When Hf substituting for Y in MgY2Rh4P3 in C222 (1 in 6) is calculated with r2SCAN meta-GGA, the unit-cell parameter a is 5.495 Å, the b-axis lattice constant is 5.497 Å, the unit-cell edge length c is 10.74 Å, the average bond length at the dopant site (16 nearest neighbors) is 3.122 Å and the ΔV<sub>atom</sub>/V<sub>atom</sub> is -0.964 %.
We ran GGA-PBEsol on a Cd-on-Pd substitution (site 1 of 2) in orthorhombic Au3 Pd4 Y1 in Pmma (1-in-16 replacement) and found that its unit-cell parameter a is 9.257 Å, its b-axis lattice constant is 5.902 Å, its unit-cell edge length c is 4.911 Å, its average bond length at the dopant site (12 nearest neighbors) is 2.897 Å and its ΔV<sub>atom</sub>/V<sub>atom</sub> is 0.943 %.
When the (001) surface plane of monoclinic Ba3 Ge4 In2 in C2/m (d<sub>slab</sub> = 17.4 Å) is calculated with DFT-LDA, the D(E) averaged from about 0.2 eV below to about 0.2 eV above E<sub>F</sub> is 0.234 states/eV per atom.
When Mo substituting for Ta (site 1 of 2) in YLuTa2O8 in C2 (1 in 4) is calculated with GGA-PBEsol, the net μ<sub>spin</sub> per cell is 1 μB and the largest local spin magnetic moment μ<sub>spin</sub> is 0.751 μB.
We ran GGA-PBEsol on Ge substituting for Al in L12 TiAl3 in Pm-3m (1 in 24) (remark: doubtful) and found that its ΔE<sub>sub</sub> is 0.39 eV.
When a neutral vacant Sr site in rhombohedral Ga1 Ir1 Sr1 Zn1 in R3m (pure-element reservoirs, 32-atom supercell) is calculated with SevenNet-l3i5 (machine-learned potential), the E<sub>f</sub> is 2.07 eV.
We ran r2SCAN meta-GGA on tetragonal Cs1 Cu1 F3 in P4/mbm and found that its unit-cell parameter a is 6.398 Å, its unit-cell edge length c is 3.971 Å, its theoretical density is 5.178 g/cm3, its avg. NN distance r<sub>NN</sub> is 2.119 Å and its separation of the closest pair of atoms is 1.857 Å.
When the (100) surface plane of tetragonal C4 Ti3 W1 in I4/mmm (d<sub>slab</sub> = 10.7 Å) is calculated with GGA-PBEsol, the computed bandgap energy is 0.00 eV.
We ran r2SCAN meta-GGA on a neutral vacant Ni site (site 2 of 2) in hexagonal Ge1 Ni6 Pt1 in P-6m2 (pure-element reservoirs, 24-atom supercell) and found that its E<sub>f</sub> is 0.95 eV.
We ran PBEsol+U on the (100) surface plane of tetragonal cesium uranate in I4/mmm (d<sub>slab</sub> = 6.6 Å) and found that its electron affinity is 1.91 eV.
When a neutral vacant Ga site (site 1 of 6) in triclinic Al1 Ga3 N2 Sb2 in P1 (pure-element reservoirs, 32-atom supercell) is calculated with DFT-LDA (remark: doubtful: it includes the strain energy of another functional's geometry), the E<sub>f</sub> is 1.19 eV.
We ran r2SCAN meta-GGA on monoclinic Ga1 In1 S3 in Cc (remark: doubtful) and found that its directionally averaged hole effective mass (harmonic mean) is 0.881 m_0.
When orthorhombic Al1 V5 in Cmmm is calculated with PET-MAD-S 1.6 (machine-learned potential), the cell volume per atom is 13.7 Å³ per atom.
When tetragonal Pt3 Rh2 in I4/mmm is calculated with r2SCAN+SOC (remark: doubtful: it includes the strain energy of another functional's geometry), the formation energy is -0.02 eV per atom.
We ran PET-MAD-S 1.6 (machine-learned potential) on Cd2Ir2AlSn3 in Cm and found that its bulk elastic modulus is 101 GPa.
We ran rev-vdW-DF2 on a 2D sheet of rhombohedral titanium disulfide in R3m (1-layer-thick film) and found that its electron affinity is 6.21 eV.